{"compound": "In-Ga-O in the amorphous phase (In:Ga at. ratio 1:5)", "system": "O atom (bonded to 3 Ga; 3.03 Å from the defect) at an O vacancy (charge 0; the missing O was bonded to 1 In and 2 Ga; nearest metals Ga at 1.5 Å, Ga at 1.7 Å, In at 2.2 Å, Ga at 3.5 Å and Ga at 3.6 Å)", "method": "HSE06 on r2SCAN geometries", "remark": "such values missed their lab check; a learned potential made the glass", "¹⁷O QCC (C_Q) [MHz]": 5.38}
{"compound": "low-density a-InGaZnO4 model with ρ = 4.75 g·cm⁻³", "system": "O atom (bonded to 2 In, 1 Ga and 1 Zn; 3.48 Å from the defect) at interstitial H (charge +1; as a hydroxyl; nearest metals Ga at 2.4 Å, Zn at 2.6 Å, In at 2.7 Å, Ga at 3.2 Å and Zn at 3.3 Å)", "method": "r²SCAN", "remark": "such values missed their lab check; a learned potential made the glass; includes a lasting rearrangement of the glass", "¹⁷O QCC (C_Q) [MHz]": -2.26, "asymmetry ηQ of the quadrupole coupling tensor": 0.86}
{"compound": "a-InGaZnO (In:Ga:Zn = 1:2:1)", "system": "O atom (bonded to 3 Ga; to 3 Ga and 1 Zn without the defect; 3.85 Å from the defect) at an O vacancy with one H 3.3 Å away (charge -1; as H on metal; the missing O was bonded to 2 Ga and 1 Zn; the metals nearest to the vacant site are In at 1.5 Å, Ga at 1.8 Å, Zn at 2.1 Å, In at 3.2 Å and Ga at 3.3 Å)", "method": "LAK on r2SCAN geometries", "remark": "such values missed their lab check; a learned potential made the glass; metals trap two of the electrons, and in HSE06 such forms are almost never as stable as charge +1", "¹⁷O QCC (C_Q) [MHz]": 3.60}
{"compound": "Ga-Zn-O in the amorphous phase (Ga:Zn at. ratio 1:5)", "system": "O atom (neighbours Ga at 1.91 Å (which has 3 O), Zn at 2.00 Å (4 O), Zn at 2.00 Å (4 O), Zn at 2.17 Å (4 O); 2.48 Å from the defect) at an O vacancy (charge 0; the missing O was bonded to 1 Ga and 3 Zn; nearest metals Ga at 1.4 Å, Zn at 1.7 Å, Zn at 2.0 Å, Zn at 2.3 Å and Zn at 3.4 Å)", "method": "HSE06 on r2SCAN geometries", "remark": "such values missed their lab check; a learned potential made the glass", "¹⁷O QCC (C_Q) [MHz]": -3.29, "asymmetry ηQ of the quadrupole coupling tensor": 0.72}
{"compound": "amorphous In-Ga-Zn oxide (In:Ga:Zn = 1:4:1)", "system": "O atom (bonded to 1 In, 1 Ga and 1 Zn at 1.83 to 2.06 Å), defect-free, quenched sample 7", "method": "HSE06 on r2SCAN geometries", "remark": "such values missed their lab check; a learned potential made the glass", "¹⁷O QCC (C_Q) [MHz]": 5.16}
{"compound": "a-InGaZnO (In:Ga:Zn = 3:1:1)", "system": "O atom (bonded to 3 In and 1 Zn; to 3 In without the defect; 3.66 Å from the defect) at interstitial H (charge -1; as H on metal; nearest metals In at 1.9 Å, In at 2.0 Å, Zn at 2.7 Å, Ga at 2.9 Å and In at 3.4 Å)", "method": "LAK on r2SCAN geometries", "remark": "such values missed their lab check; a learned potential made the glass; usually not the lowest form at this charge; the sign means little, as η is near 1", "¹⁷O QCC (C_Q) [MHz]": 3.81}
{"compound": "Ga-Zn-O in the amorphous phase (Ga:Zn at. ratio 5:1)", "system": "O atom (bonded to 3 Ga; 2.53 Å from the defect) at interstitial H (charge -1; as a hydroxyl; nearest metals Ga at 2.3 Å, Ga at 2.4 Å, Ga at 2.6 Å, Ga at 2.7 Å and Zn at 3.1 Å)", "method": "HSE06 on r2SCAN geometries", "remark": "such values missed their lab check; a learned potential made the glass; metals trap two of the electrons", "¹⁷O QCC (C_Q) [MHz]": 5.79}
{"compound": "amorphous In-Zn oxide (In:Zn = 1:3)", "system": "O atom (bonded to 2 In and 2 Zn; 3.21 Å from the defect) at an O vacancy with one H 2.2 Å away (charge -1; as H on metal; the missing O was bonded to 1 In and 3 Zn; the metals nearest to the vacant site are Zn at 1.6 Å, In at 1.9 Å, Zn at 2.1 Å, Zn at 2.2 Å and Zn at 3.2 Å)", "method": "r²SCAN", "remark": "such values missed their lab check; a learned potential made the glass; the structure isn't a minimum in HSE06; it may ionize in a larger cell; metals trap two of the electrons, and in HSE06 such forms are almost never as stable as charge +1", "¹⁷O QCC (C_Q) [MHz]": -3.01, "asymmetry ηQ of the quadrupole coupling tensor": 0.56}
{"compound": "am-Ga2O3", "system": "O atom (bonded to 3 Ga; 3.31 Å from the defect) at an O vacancy holding one H (charge +1; as H on metal; the missing O was bonded to 3 Ga; nearest metals Ga at 1.9 Å, Ga at 2.0 Å, Ga at 2.4 Å, Ga at 2.8 Å and Ga at 3.6 Å)", "method": "r²SCAN", "remark": "such values missed their lab check; a learned potential made the glass", "¹⁷O QCC (C_Q) [MHz]": 6.49, "asymmetry ηQ of the quadrupole coupling tensor": 0.08}
{"compound": "Ga-Zn-O in the amorphous phase (Ga:Zn at. ratio 2:1)", "system": "O atom (bonded to 2 Ga and 1 Zn; 3.09 Å from the defect) at an O vacancy holding one H (charge +1; as H on metal; the missing O was bonded to 2 Ga and 1 Zn; nearest metals Ga at 1.7 Å, Zn at 2.0 Å, Ga at 2.5 Å, Zn at 2.9 Å and Ga at 3.1 Å)", "method": "r²SCAN", "remark": "such values missed their lab check; a learned potential made the glass; includes a lasting rearrangement of the glass", "¹⁷O QCC (C_Q) [MHz]": 5.37, "asymmetry ηQ of the quadrupole coupling tensor": 0.71}
{"compound": "a-InGaZnO (In:Ga:Zn = 2:3:1)", "system": "O atom (bonded to 3 Ga; 3.64 Å from the defect) at an O vacancy with one H 3.9 Å away (charge -1; as H on metal; the missing O was bonded to 1 In, 2 Ga and 1 Zn; the metals nearest to the vacant site are Zn at 1.5 Å, Ga at 1.8 Å, Ga at 2.1 Å, Zn at 2.6 Å and In at 3.6 Å)", "method": "HSE06 on r2SCAN geometries", "remark": "such values missed their lab check; a learned potential made the glass; metals trap two of the electrons, and in HSE06 such forms are almost never as stable as charge +1", "¹⁷O QCC (C_Q) [MHz]": 5.17}
{"compound": "a-InGaZnO (In:Ga:Zn = 4:1:1)", "system": "O atom (bonded to 4 In; 2.60 Å from the defect) at an O vacancy (charge +2; the missing O was bonded to 4 In; nearest metals In at 2.2 Å, In at 2.5 Å, In at 2.5 Å, In at 2.6 Å and In at 3.1 Å)", "method": "HSE06 on r2SCAN geometries", "remark": "such values missed their lab check; a learned potential made the glass", "¹⁷O QCC (C_Q) [MHz]": -2.51}
{"compound": "In-Zn-O in the amorphous phase (In:Zn at. ratio 2:1)", "system": "O atom (bonded to 4 In at 2.12 to 2.22 Å), defect-free quenched configuration #7", "method": "r²SCAN", "remark": "such values missed their lab check; a learned potential made the glass", "¹⁷O QCC (C_Q) [MHz]": 3.22, "asymmetry ηQ of the quadrupole coupling tensor": 0.74}
{"compound": "In-Zn-O in the amorphous phase (In:Zn at. ratio 5:1)", "system": "O atom (bonded to 3 In and 1 Zn at 2.04 to 2.19 Å), defect-free quenched configuration #4", "method": "r²SCAN", "remark": "such values missed their lab check; a learned potential made the glass", "¹⁷O QCC (C_Q) [MHz]": 2.15, "asymmetry ηQ of the quadrupole coupling tensor": 0.84}
{"compound": "In-Zn-O in the amorphous phase (In:Zn at. ratio 1:1)", "system": "O atom (bonded to 1 In and 3 Zn; 2.90 Å from the defect) at an O vacancy (charge +2; the missing O was bonded to 1 In and 2 Zn; nearest metals Zn at 2.0 Å, In at 2.1 Å, Zn at 2.4 Å, Zn at 3.4 Å and Zn at 3.4 Å)", "method": "HSE06 on r2SCAN geometries", "remark": "such values missed their lab check; a learned potential made the glass; includes a lasting rearrangement of the glass", "¹⁷O QCC (C_Q) [MHz]": -1.93}
{"compound": "a-InGaZnO (In:Ga:Zn = 5:1:6)", "system": "O atom (bonded to 1 In and 3 Zn; 2.61 Å from the defect) at an O vacancy holding two H (charge +2; as one H on metal and a hydroxyl; the missing O was bonded to 2 In and 1 Ga; nearest metals Ga at 1.8 Å, In at 2.3 Å, In at 2.4 Å, Zn at 3.4 Å and Zn at 3.7 Å)", "method": "r²SCAN", "remark": "such values missed their lab check; a learned potential made the glass; the sign means little, as η is near 1", "¹⁷O QCC (C_Q) [MHz]": 3.97, "asymmetry ηQ of the quadrupole coupling tensor": 0.92}
{"compound": "Ga-Zn-O in the amorphous phase (Ga:Zn at. ratio 1:1)", "system": "O atom (bonded to 3 Zn; to 1 Ga and 2 Zn without the defect; 3.58 Å from the defect) at an O vacancy (charge +2; the missing O was bonded to 2 Ga and 1 Zn; nearest metals Zn at 1.6 Å, Ga at 2.2 Å, Ga at 2.6 Å, Zn at 3.2 Å and Ga at 3.3 Å)", "method": "HSE06 on r2SCAN geometries", "remark": "such values missed their lab check; a learned potential made the glass; includes a lasting rearrangement of the glass", "¹⁷O QCC (C_Q) [MHz]": 4.98}
{"compound": "amorphous In-Ga oxide (In:Ga = 1:1)", "system": "O atom (bonded to 1 In and 2 Ga; 3.49 Å from the defect) at interstitial H (charge -1; as a hydroxyl; nearest metals Ga at 2.3 Å, Ga at 2.6 Å, In at 2.6 Å, Ga at 2.7 Å and In at 2.7 Å)", "method": "r²SCAN", "remark": "such values missed their lab check; a learned potential made the glass; metals trap two of the electrons, and in HSE06 such forms are almost never as stable as charge +1; includes a lasting rearrangement of the glass", "¹⁷O QCC (C_Q) [MHz]": 4.27, "asymmetry ηQ of the quadrupole coupling tensor": 0.40}
{"compound": "In-Ga-O in the amorphous phase (In:Ga at. ratio 1:2)", "system": "O atom (bonded to 3 Ga; 3.11 Å from the defect) at an O vacancy (charge +2; the missing O was bonded to 3 Ga; nearest metals Ga at 1.9 Å, Ga at 2.2 Å, Ga at 2.6 Å, In at 2.8 Å and Ga at 3.1 Å)", "method": "r²SCAN", "remark": "such values missed their lab check; a learned potential made the glass; includes a lasting rearrangement of the glass", "¹⁷O QCC (C_Q) [MHz]": 4.77, "asymmetry ηQ of the quadrupole coupling tensor": 0.71}
{"compound": "a-InGaZnO (In:Ga:Zn = 1:1:2)", "system": "O atom (bonded to 1 In, 1 Ga and 1 Zn; 3.22 Å from the defect) at an O vacancy (charge +2; the missing O was bonded to 1 Ga and 3 Zn; nearest metals Zn at 2.2 Å, Zn at 2.3 Å, Zn at 2.3 Å, Ga at 2.7 Å and Zn at 3.2 Å)", "method": "HSE06 on r2SCAN geometries", "remark": "such values missed their lab check; a learned potential made the glass", "¹⁷O QCC (C_Q) [MHz]": 3.73}
{"compound": "In-Zn-O in the amorphous phase (In:Zn at. ratio 1:5)", "system": "O atom (bonded to 4 Zn at 1.91 to 1.98 Å), defect-free quenched configuration #3", "method": "HSE06 on r2SCAN geometries", "remark": "such values missed their lab check; a learned potential made the glass", "¹⁷O QCC (C_Q) [MHz]": 1.65}
{"compound": "a-InGaZnO (In:Ga:Zn = 2:1:3)", "system": "O atom (bonded to 4 Zn; 3.06 Å from the defect) at an O vacancy (charge 0; the missing O was bonded to 2 In and 2 Zn; nearest metals Zn at 1.4 Å, In at 1.8 Å, Zn at 1.9 Å, In at 2.5 Å and In at 3.5 Å)", "method": "r²SCAN", "remark": "such values missed their lab check; a learned potential made the glass", "¹⁷O QCC (C_Q) [MHz]": 3.02, "asymmetry ηQ of the quadrupole coupling tensor": 0.64}
{"compound": "amorphous Ga-Zn oxide (Ga:Zn = 1:2)", "system": "O atom (bonded to 4 Zn; 3.51 Å from the defect) at an O vacancy holding two H (charge +2; as one H on metal and a hydroxyl; the missing O was bonded to 2 Ga and 1 Zn; nearest metals Ga at 1.9 Å, Ga at 1.9 Å, Ga at 2.9 Å, Zn at 3.0 Å and Zn at 3.3 Å)", "method": "LAK on r2SCAN geometries", "remark": "such values missed their lab check; a learned potential made the glass", "¹⁷O QCC (C_Q) [MHz]": 1.73}
{"compound": "amorphous In-Ga-Zn oxide (In:Ga:Zn = 3:2:1)", "system": "O atom (bonded to 1 In and 2 Ga at 1.85 to 2.32 Å), defect-free, quenched sample 6", "method": "HSE06 on r2SCAN geometries", "remark": "such values missed their lab check; a learned potential made the glass; the sign means little, as η is near 1", "¹⁷O QCC (C_Q) [MHz]": 5.04}